Simulation summary

compound	case	theory	remark	Ru 3d5/2 binding energy shift relative to the substrate peak [eV]
clean RuAl(110)	surface Ru atom (bonded to 6 Al and 4 Ru, and to O of the adsorbate; level with the adsorbate-free surface's top heavy atom) beside intact adsorbed CF3COOH, adsorption density 1.00 nm⁻²	RPBE ΔSCF on r²SCAN+rVV10 geometries	its lab check passed, but had no case like this	-0.02